Calculated properties

A (11-20)-oriented slab of LaSr (thickness ~12 Å, Na replacing the outermost Sr atoms) was studied in PBEsol, where its DOS within ~0.2 eV of E_F equals 1.561 states/eV per atom.
The (001) surface plane of face-centered cubic aluminum (10.0 Å thin film) was studied in r2SCAN+D3(BJ), where its DOS within ~0.2 eV of E_F equals 0.437 states/eV per atom.